Calculations on trigonal Sc₃AgZn₈ (space group P3m1, #156) with DFT-LDA (remark: doubtful: it includes the strain energy of another functional's geometry) yield a ΔE_mix vs. P63/mmc ScZn₂ and P63/mmc AgZn₂ of -37.91 meV per atom. Calculations on trigonal ScAg₃Zn₈ (space group P3m1, #156) with HSE03 (remark: doubtful) yield a ΔE_mix vs. P63/mmc ScZn₂ and P63/mmc AgZn₂ of -11.76 meV per atom.